First-principles data

coherent Fe/Co(100) film-substrate system with Fe strained to an fcc Co substrate by r2SCAN+rVV10 (remark: this method missed its lab check on wetting) => ΔE$_f$ (ML 1) per atom vs. unstrained bulk metal, negative for wetting 0.05 eV, ΔE$_f$ (ML 2) per atom vs. unstrained bulk metal 0.04 eV, ΔE$_f$ (ML 3) per atom vs. unstrained bulk metal 0.09 eV, energy per unit area to cover the bare substrate with one monolayer taken from the bulk metal 0.14 J/m2, energy released per atom on forming the first monolayer from free gas-phase atoms (positive if exothermic) 4.83 eV, E$_{buried}$ − E$_{overlayer}$ per film atom, for the first monolayer under the top substrate layer 0.01 eV